DFT results

| formula | system | theory | remark | initial-state O 1s binding-energy shift (relative to its element's mean in the defect-free film) [eV] | initial-state O 1s binding-energy shift (relative to the same atom without the defect) [eV] |
|---|---|---|---|---|---|
| amorphous InGaZnO<sub>4</sub> | O atom (bonded to 3 In and 1 Zn; 3.24 Å from the defect) at an O vacancy (charge 0; the missing O was bonded to 1 In, 1 Ga and 2 Zn; nearest metals In at 1.7 Å, Zn at 1.9 Å, Zn at 2.1 Å, Ga at 2.6 Å and In at 3.3 Å) | DFT-r2SCAN | not checked against measurements; a learned potential made the glass; with the core hole its sign may differ | 0.16 | -0.02 |
| amorphous mixed oxide of indium, gallium and zinc in the atomic proportions 2:1:3 | O atom (bonded to 2 In and 1 Ga; to 1 In, 1 Ga and 1 Zn without the defect; 1.53 Å from the defect) at interstitial H (charge -1; as a hydroxyl; nearest metals Zn at 2.4 Å, Ga at 2.5 Å, In at 2.7 Å, In at 2.7 Å and In at 2.7 Å) | DFT-r2SCAN | not checked against measurements; a learned potential made the glass; metals trap two of the electrons, and in HSE06 such forms are almost never as stable as charge +1; includes a lasting rearrangement of the glass; without the cell's charged background, about 0.2 eV higher per unit of positive charge; with the core hole its sign may differ | -0.58 | -0.74 |
| amorphous mixed oxide of indium, gallium and zinc in the atomic proportions 4:2:3 | O atom (bonded to 2 In, 1 Ga and 1 Zn; 3.63 Å from the defect) at interstitial H (charge +1; as a hydroxyl; nearest metals Ga at 2.4 Å, In at 2.7 Å, Ga at 2.8 Å, In at 2.8 Å and In at 2.8 Å) | DFT-r2SCAN | not checked against measurements; a learned potential made the glass; without the cell's charged background, about 0.2 eV higher per unit of positive charge; with the core hole its sign may differ | 0.28 | 0.17 |
| amorphous In-Ga-Zn oxide (In:Ga:Zn = 10:1:1) | O atom (bonded to 3 In and 1 Zn; 2.94 Å from the defect) at an O vacancy (charge +2; the missing O was bonded to 3 In and 1 Zn; nearest metals Zn at 2.3 Å, In at 2.3 Å, In at 2.4 Å, In at 2.7 Å and Zn at 3.1 Å) | DFT-r2SCAN | not checked against measurements; a learned potential made the glass; without the cell's charged background, about 0.2 eV higher per unit of positive charge; with the core hole its sign may differ | 0.55 | 0.26 |
| amorphous mixed oxide of indium, gallium and zinc in the atomic proportions 3:2:1 | O atom (bonded to 2 In, 1 Ga and 1 Zn; 3.76 Å from the defect) at an O vacancy (charge 0; the missing O was bonded to 2 In and 2 Ga; nearest metals In at 2.1 Å, In at 2.1 Å, Ga at 2.1 Å, Ga at 2.4 Å and In at 3.5 Å) | DFT-r2SCAN | not checked against measurements; a learned potential made the glass; with the core hole its sign may differ | -0.45 | -0.17 |
| amorphous mixed oxide of indium, gallium and zinc in the atomic proportions 1:1:2 | O atom (bonded to 1 In, 1 Ga and 2 Zn; 3.67 Å from the defect) at an O vacancy holding two H (charge 0; as two H on metals; the missing O was bonded to 1 In and 3 Zn; nearest metals Zn at 1.8 Å, In at 2.1 Å, Zn at 2.1 Å, Zn at 2.6 Å and Zn at 3.5 Å) | DFT-r2SCAN | not checked against measurements; a learned potential made the glass; with the core hole its sign may differ | 0.28 | 0.11 |
| amorphous In-Ga-Zn oxide (In:Ga:Zn = 5:1:6) | O atom (bonded to 1 In, 1 Ga and 2 Zn; 3.44 Å from the defect) at an O vacancy holding two H (charge +2; as one H on metal and a hydroxyl; the missing O was bonded to 3 In; nearest metals In at 2.0 Å, In at 2.3 Å, In at 2.6 Å, In at 2.9 Å and In at 3.3 Å) | DFT-r2SCAN | not checked against measurements; a learned potential made the glass; without the cell's charged background, about 0.2 eV higher per unit of positive charge; with the core hole its sign may differ | 0.65 | 0.27 |
| amorphous indium gallium oxide with an atomic In:Ga ratio of 3:1 | O atom (bonded to 3 In; 3.85 Å from the defect) at an O vacancy (charge +2; the missing O was bonded to 4 In and 1 Ga; nearest metals Ga at 2.2 Å, In at 2.2 Å, In at 2.4 Å, In at 2.5 Å and In at 2.6 Å) | DFT-r2SCAN | not checked against measurements; a learned potential made the glass; includes a lasting rearrangement of the glass; without the cell's charged background, about 0.2 eV higher per unit of positive charge; with the core hole its sign may differ | -0.05 | 0.01 |
| amorphous In-Ga oxide (In:Ga = 2:1) | O atom (bonded to 1 In and 2 Ga; 2.89 Å from the defect) at interstitial H (charge -1; as H on metal; nearest metals Ga at 1.5 Å, Ga at 2.6 Å, Ga at 2.9 Å, In at 2.9 Å and In at 3.3 Å) | DFT-r2SCAN | not checked against measurements; a learned potential made the glass; usually not the lowest form at this charge; includes a lasting rearrangement of the glass; without the cell's charged background, about 0.2 eV higher per unit of positive charge; with the core hole its sign may differ | 0.13 | -0.17 |
| amorphous mixed oxide of indium, gallium and zinc in the atomic proportions 4:1:1 | O atom (bonded to 2 In and 1 Ga; 3.75 Å from the defect) at interstitial H (charge -1; as a hydroxyl; nearest metals In at 2.4 Å, Zn at 2.5 Å, In at 2.5 Å, In at 2.8 Å and In at 2.9 Å) | DFT-r2SCAN | not checked against measurements; a learned potential made the glass; metals trap two of the electrons, and in HSE06 such forms are almost never as stable as charge +1; includes a lasting rearrangement of the glass; without the cell's charged background, about 0.2 eV higher per unit of positive charge; with the core hole its sign may differ | 0.00 | 0.04 |
| amorphous mixed oxide of indium, gallium and zinc in the atomic proportions 2:2:1 | O atom (bonded to 2 Ga and 1 Zn; 3.13 Å from the defect) at interstitial H (charge +1; as a hydroxyl; nearest metals Ga at 2.4 Å, In at 2.5 Å, Zn at 2.8 Å, Ga at 2.9 Å and In at 3.4 Å) | DFT-r2SCAN | not checked against measurements; a learned potential made the glass; without the cell's charged background, about 0.2 eV higher per unit of positive charge; with the core hole its sign may differ | 0.33 | 0.43 |